When tetrakis(tert-butoxo)hafnium adsorbed on a full inhibitor layer of pyridine (bound by pyridine → pyridine*; 2.5 per nm²), less one molecule per cell, on clean (0001) surface of ruthenium (slab cell with a surface area of 1.57 nm²) is calculated with transition-state theory on r2SCAN+rVV10 (remark: not checked against measurements; with estimated vibrations), the Arrhenius E_des for intact molecular desorption at 250 °C is 1.25 eV, the log10 of the desorption prefactor of the molecularly adsorbed species in s⁻¹ at 250 °C is 22.1, the log10(k_des/s⁻¹) for molecular desorption at 150 °C is 7.2, the log10(k_des/s⁻¹) for molecular desorption at 250 °C is 10.1 and the log10(k_des/s⁻¹) for molecular desorption at 350 °C is 12.0.
We ran transition-state theory on ωB97M-V//r2SCAN+rVV10 on HfCl4 adsorbed on a full inhibitor layer of ethanethiol (bound by EtSH + OH* → C2H5S* + H2O; 3.3 per nm²), less one molecule per cell, on amorphous HfO2 with 6.7 OH per nm² (1.19 nm² cell) (remark: not checked against measurements; one patch of a glass that a learned potential made; with estimated vibrations) and found that its Arrhenius E_des for intact molecular desorption at 250 °C is 2.32 eV, its log10(k_des/s⁻¹) for molecular desorption at 150 °C is -9.5, its log10(k_des/s⁻¹) for molecular desorption at 250 °C is -4.2 and its log10(k_des/s⁻¹) for molecular desorption at 350 °C is -0.6.
When benzoic acid adsorbed on a-SiO2 slab with 4.1 surface OH per nm² (slab cell with a surface area of 1.45 nm²) is calculated with transition-state theory on ωB97M-V//r2SCAN+rVV10 (remark: not checked against measurements; one patch of a glass that a learned potential made; the slab has a lower form), the Arrhenius E_des for intact molecular desorption at 250 °C is 1.32 eV, the log10(k_des/s⁻¹) for molecular desorption at 150 °C is 3.5, the log10(k_des/s⁻¹) for molecular desorption at 250 °C is 6.5, the log10(k_des/s⁻¹) for molecular desorption at 350 °C is 8.5 and the log10(k_des/s⁻¹) for molecular desorption at 450 °C is 10.0.
We ran transition-state theory on optB88-vdW//r2SCAN+rVV10 on MoCl5 adsorbed on a full inhibitor layer of 3-hexyne (bound by hexyne → C6H9* + ½ H2; 3.4 per nm²), less one molecule per cell, on clean (0001) surface of cobalt (slab cell with a surface area of 1.47 nm²) (remark: not checked against measurements; with estimated vibrations) and found that its Arrhenius E_des for intact molecular desorption at 400 °C is 2.28 eV, its log10(k_des/s⁻¹) for molecular desorption at 250 °C is -4.1, its log10(k_des/s⁻¹) for molecular desorption at 400 °C is 0.8 and its log10(k_des/s⁻¹) for molecular desorption at 550 °C is 3.9.
We ran transition-state theory on r2SCAN+rVV10 on MoO2Cl2 adsorbed on a full inhibitor layer of butanethiol (bound by BuSH → C4H9S* + ½ H2; 5.4 per nm²) on clean (111) surface of platinum (slab cell with a surface area of 1.67 nm²) (remark: not checked against measurements; with estimated vibrations) and found that its Arrhenius E_des for intact molecular desorption at 400 °C is 0.45 eV, its log10 of the desorption prefactor of the molecularly adsorbed species in s⁻¹ at 400 °C is 16.4, its log10(k_des/s⁻¹) for molecular desorption at 250 °C is 12.1 and its log10(k_des/s⁻¹) for molecular desorption at 400 °C is 13.1.
When pentakis(dimethylamido)tantalum adsorbed on amorphous Al2O3 with 7.2 OH per nm² (1.11 nm² cell) is calculated with transition-state theory on optB88-vdW//r2SCAN+rVV10 (remark: not checked against measurements; crowded by its periodic images; includes a rearrangement of the surface; one patch of a glass that a learned potential made; the slab has a lower form), the Arrhenius E_des for intact molecular desorption at 250 °C is 1.65 eV, the log10(k_des/s⁻¹) for molecular desorption at 150 °C is 2.5, the log10(k_des/s⁻¹) for molecular desorption at 250 °C is 6.3, the log10(k_des/s⁻¹) for molecular desorption at 350 °C is 8.8 and the log10(k_des/s⁻¹) for molecular desorption at 450 °C is 10.6.
We ran transition-state theory on r2SCAN+rVV10 on (cyclopentadienyl)tris(dimethylamido)hafnium adsorbed on a full inhibitor layer of acetic acid (bound by AcOH → C2H3O2* + ½ H2; 6.7 per nm²), less one molecule per cell, on clean (111) surface of copper (slab cell with a surface area of 1.48 nm²) (remark: not checked against measurements; with estimated vibrations) and found that its Arrhenius E_des for intact molecular desorption at 250 °C is 0.64 eV, its log10 of the desorption prefactor of the molecularly adsorbed species in s⁻¹ at 250 °C is 19.1, its log10(k_des/s⁻¹) for molecular desorption at 150 °C is 11.4 and its log10(k_des/s⁻¹) for molecular desorption at 250 °C is 12.9.
When MoCl5 adsorbed on a full inhibitor layer of acetic acid (bound by AcOH + OH* → C2H3O2* + H2O; 5.7 per nm²) on wurtzite CoO(0001) with 5.7 bridging OH per nm² (a model of cobalt's native oxide) (1.40 nm² cell) is calculated with transition-state theory on optB88-vdW//r2SCAN+rVV10 (remark: not checked against measurements; its electronic state is in doubt; the adsorbed precursor is ionized, so this holds only at about one per cell; this method nearly closes the oxide's gap; with estimated vibrations), the Arrhenius E_des for intact molecular desorption at 400 °C is 0.97 eV, the log10(k_des/s⁻¹) for molecular desorption at 250 °C is 7.2, the log10(k_des/s⁻¹) for molecular desorption at 400 °C is 9.3 and the log10(k_des/s⁻¹) for molecular desorption at 550 °C is 10.6.
When tetrakis(tert-butoxo)hafnium adsorbed on a-Ta2O5 slab with 4.7 surface OH per nm² (slab cell with a surface area of 1.27 nm²) is calculated with transition-state theory on optB88-vdW//r2SCAN+rVV10 (remark: not checked against measurements; crowded by its periodic images; one patch of a glass that a learned potential made; the slab has a lower form), the Arrhenius E_des for intact molecular desorption at 250 °C is 2.56 eV, the log10(k_des/s⁻¹) for molecular desorption at 150 °C is -8.5, the log10(k_des/s⁻¹) for molecular desorption at 250 °C is -2.6, the log10(k_des/s⁻¹) for molecular desorption at 350 °C is 1.3 and the log10(k_des/s⁻¹) for molecular desorption at 450 °C is 4.1.
When (dimethylamino)trimethylsilane adsorbed on TiN(111) fully covered by NH groups sitting where the next N atoms would be (slab cell with a surface area of 0.93 nm²) is calculated with transition-state theory on rev-vdW-DF2//r2SCAN+rVV10 (remark: not checked against measurements), the Arrhenius E_des for intact molecular desorption at 250 °C is 0.47 eV, the log10(k_des/s⁻¹) for molecular desorption at 150 °C is 11.9 and the log10(k_des/s⁻¹) for molecular desorption at 250 °C is 13.0.
When MoCl5 adsorbed on F/NH-terminated amorphous Si3N4 (4.3 F nm⁻², 4.3 NH nm⁻²) (slab cell with a surface area of 1.16 nm²) is calculated with transition-state theory on rev-vdW-DF2//r2SCAN+rVV10 (remark: not checked against measurements; one patch of a glass that a learned potential made; the slab has a lower form), the Arrhenius E_des for intact molecular desorption at 250 °C is 0.71 eV, the log10(k_des/s⁻¹) for molecular desorption at 150 °C is 9.2, the log10(k_des/s⁻¹) for molecular desorption at 250 °C is 10.8, the log10(k_des/s⁻¹) for molecular desorption at 350 °C is 11.9 and the log10(k_des/s⁻¹) for molecular desorption at 450 °C is 12.6.
We ran transition-state theory on ωB97M-V//r2SCAN+rVV10 on tricarbonyl(trimethylenemethane)ruthenium adsorbed on a full inhibitor layer of acetylacetone (enol) (bound by Hacac + OH* → C5H7O2* + H2O; 2.0 per nm²) on a-TiO2 slab with 4.1 surface OH per nm² (slab cell with a surface area of 1.46 nm²) (remark: not checked against measurements; one patch of a glass that a learned potential made; with estimated vibrations) and found that its Arrhenius E_des for intact molecular desorption at 250 °C is 0.77 eV, its log10(k_des/s⁻¹) for molecular desorption at 150 °C is 8.4, its log10(k_des/s⁻¹) for molecular desorption at 250 °C is 10.1 and its log10(k_des/s⁻¹) for molecular desorption at 350 °C is 11.3.
When (cyclopentadienyl)tris(dimethylamido)hafnium adsorbed on a full inhibitor layer of trimethylamine (bound by NMe3 → C3H8N* + ½ H2; 3.4 per nm²), less one molecule per cell, on clean (110) surface of tungsten (slab cell with a surface area of 1.48 nm²) is calculated with transition-state theory on rev-vdW-DF2//r2SCAN+rVV10 (remark: not checked against measurements; with estimated vibrations), the Arrhenius E_des for intact molecular desorption at 250 °C is 0.81 eV, the log10(k_des/s⁻¹) for molecular desorption at 150 °C is 9.4, the log10(k_des/s⁻¹) for molecular desorption at 250 °C is 11.3 and the log10(k_des/s⁻¹) for molecular desorption at 350 °C is 12.5.
We ran transition-state theory on optB88-vdW//r2SCAN+rVV10 on MoOF4 adsorbed on W native oxide, modeled as a-WO3 with 4.1 OH/nm² (slab cell with a surface area of 1.46 nm²) (remark: not checked against measurements; one patch of a glass that a learned potential made) and found that its Arrhenius E_des for intact molecular desorption at 250 °C is 0.86 eV, its log10(k_des/s⁻¹) for molecular desorption at 150 °C is 6.8, its log10(k_des/s⁻¹) for molecular desorption at 250 °C is 8.7, its log10(k_des/s⁻¹) for molecular desorption at 350 °C is 10.1 and its log10(k_des/s⁻¹) for molecular desorption at 450 °C is 11.0.
We ran transition-state theory on r2SCAN+rVV10 on H2 adsorbed on a full inhibitor layer of methoxytrimethylsilane (bound by SiMe3(OMe) → SiC4H11O* + ½ H2; 2.6 per nm²) on bare Mo(110) (1.54 nm² cell) (remark: this method missed its lab check on layers' densities and losses; the adsorbed molecule has a nearly broken bond) and found that its Arrhenius E_des for intact molecular desorption at 250 °C is 0.46 eV, its log10 of the desorption prefactor of the molecularly adsorbed species in s⁻¹ at 250 °C is 14.6, its log10(k_des/s⁻¹) for molecular desorption at 150 °C is 9.1, its log10(k_des/s⁻¹) for molecular desorption at 250 °C is 10.2, its log10(k_des/s⁻¹) for molecular desorption at 350 °C is 10.9 and its log10(k_des/s⁻¹) for molecular desorption at 450 °C is 11.4.
When bis(dimethylamino)dimethylsilane adsorbed on hydroxylated m-ZrO2(-111) surface (4.5 bridging OH/nm²) (slab cell with a surface area of 1.33 nm²) is calculated with transition-state theory on HSE06-D3(BJ)//r2SCAN+rVV10 (remark: not checked against measurements; includes a rearrangement of the surface), the Arrhenius E_des for intact molecular desorption at 250 °C is 1.61 eV, the log10(k_des/s⁻¹) for molecular desorption at 150 °C is 1.7, the log10(k_des/s⁻¹) for molecular desorption at 250 °C is 5.4, the log10(k_des/s⁻¹) for molecular desorption at 350 °C is 7.9 and the log10(k_des/s⁻¹) for molecular desorption at 450 °C is 9.7.